Simulation summary

crystal, symmetry, functional, result
Pt8Ge, I4/mmm, DFT (r2SCAN), permittivity at 633 nm (ε1) -11; permittivity at 633 nm (ε2) 26
Y2NS, R-3m, DFT (r2SCAN), reflectance (450 nm) 9 %; reflectance (550 nm) 25 %; reflectance (633 nm) 50 %; reflectance (650 nm) 52 %
Sc2SeO6, P321, r2SCAN shifted to the HSE06 gap, onset of direct absorption at 1 per μm 4.70 eV; computed onset above band gap 0.46 eV; onset of direct absorption at 10 per μm 5.32 eV; direct absorption at 589 nm 0.00 per μm; efficiency of an ideal solar cell 0.5 μm thick by direct absorption 0.0 %
Zr8O3N, C2/m, DFT (r2SCAN), field gradient Vzz (N) -0.50 ×10²¹ V/m²; field gradient's asymmetry (N) 0.07; quadrupole coupling size (N) 0.247 MHz; highest NQR line (N) 0.190 MHz
Ga4Pd3MgLa2, P-4m2, DFT (r2SCAN), interband ε2 (3 eV) 7.6; interband ε2 (5 eV) 6.3
ZnCuCsF6, P312, DFT (r2SCAN), energy above hull 38 meV/atom; cohesive energy 3.59 eV/atom; density 3.99 g/cm³
In3Rh2MgCa2, Cm, DFT (r2SCAN), mean Bader charge (Ca) 1.36 e; mean Bader charge (Mg) 1.37 e; mean Bader charge (Rh) -1.66 e; mean Bader charge (In) -0.26 e
corundum-type Nb2Mg4O9, -, DFT (r2SCAN), bulk over shear modulus 1.99; longitudinal sound speed 7.80 km/s; transverse sound speed 4.28 km/s; mean sound speed 4.77 km/s; Debye temperature 643 K; minimum lattice thermal conductivity 1.9 W/(m K)